Task: estimate the HSE06 result for BaSrPtO3 (C2/m).
Answer: shortest distance between two atoms 2.013 Å